KBSe4 [C2/c] was studied in r2SCAN+rVV10, where its average Bader volume of K equals 22.6 Å³, its average Bader volume of B equals 6.3 Å³ and its average Bader volume of Se equals 33.1 Å³.
Within DFT (r2SCAN), MnIr5 [Cmmm, #65] is found to have an enthalpy of formation of -0.16 eV atom⁻¹.
Within DFT (r2SCAN), RaTl3 [P63/mmc, #194] is found to have an unscreened Drude plasma energy of 3.67 eV, a lowest bare plasma energy over all polarisations of 2.73 eV, a position of the lowest plasmon resonance of 8.93 eV, a localized surface plasmon resonance quality factor −ε1/ε2 at 633 nm of 0.27, a solar absorptance at zero transmittance of 38 % and a visible transmittance T_vis at a film thickness of 10 nm of 24 %.
In(SeO3)Cl [Pbca, #61] was studied in r2SCAN+rVV10, where its In 5s orbital occupancy per atom equals 0.6, its centroid of the occupied In 5s PDOS (E_VBM = 0) equals -5.58 eV, its In 5p orbital occupancy per atom equals 0.8, its centroid of the occupied In 5p PDOS (E_VBM = 0) equals -3.50 eV, its Se 4p orbital occupancy per atom equals 2.1 and its centroid of the occupied Se 4p PDOS (E_VBM = 0) equals -4.62 eV.